First-principles data

[LDA] YGaSc₂Al₂N₆ in C2, No. 5 (remark: doubtful: it includes the strain energy of another functional's geometry): energy of mixing from YScAlN3 and GaScAlN3 in the Imm2 structure = 9.425 meV/atom